{"formula": "quartz (SiO2)", "sg": "P3221", "case": "F–S complex (F_O–S_O), q = -1", "xc": "DFT (r2SCAN)", "net Bader charge of one silicon atom located 3.2 Å from the centre of the defect [e]": 3.23, "net Bader charge of one oxygen atom located 3.2 Å from the centre of the defect [e]": -1.62, "net Bader charge of one silicon atom located 3.6 Å from the centre of the defect [e]": 3.09, "net Bader charge of one oxygen atom located 3.7 Å from the centre of the defect [e]": -1.61, "net Bader charge of one oxygen atom located 3.8 Å from the centre of the defect [e]": -1.61, "net Bader charge of one silicon atom located 4.0 Å from the centre of the defect [e]": 3.23}
{"formula": "Si(111), with one OH on each top Si atom", "case": "Si atom (in C3H9Si; bonded to 3 C, and to O of the surface) of the adsorbed product of the step O-H* + SiMe3(NMe2) → O-SiMe3* + HNMe2, coverage 0.87 per nm²", "xc": "r2SCAN on r2SCAN+rVV10 geometries", "remark": "an idealized termination; the product may have lower forms", "Bader atomic charge q(Si) in the electronic ground state [e]": 2.91, "Bader charge on core-ionised Si, counting the hole's positive charge [e]": 2.25, "increase in the adsorbate's Bader electron population with the core hole (an overestimate of the charge transfer)": 0.22}